Computed values

| formula | space group | functional | energy of formation [eV/atom] |
|---|---|---|---|
| PO2Br | Pc, no. 7 | r²SCAN+rVV10 | -1.56 |
| TiV2O5 | Cc, no. 9 | r²SCAN+U | -2.82 |